{"compound": "a-Ga-Zn-O (cation ratio Ga:Zn = 5:1)", "system": "Ga atom (bonded to 4 O; 3.76 Å from the defect) at interstitial H (charge -1; as H on metal; nearest metals Ga at 1.6 Å, Zn at 2.0 Å, Ga at 3.1 Å, Zn at 3.1 Å and Zn at 3.2 Å)", "method": "LAK on r2SCAN geometries", "remark": "such values missed their lab check; a learned potential made the glass; usually not the lowest form at this charge; includes a lasting rearrangement of the glass", "nuclear quadrupole coupling constant C_Q of ⁷¹Ga [MHz]": -29.7}